Computed values

Task: estimate the DFT-r2SCAN result for O substituting for N (next to 1 Ti and 5 Zr) in Zr3TiN4 (I4/mmm) (1 in 16).
Answer: substitution energy E_sub -1.52 eV

Task: estimate the optB88-vdW result for a (10-10) thin film of Zn3RhCa2 (ca. 9 Å thick, in the ordered crystal's own setting, outermost Ca sites occupied by Ba).
Answer: calculated Eg 0.00 eV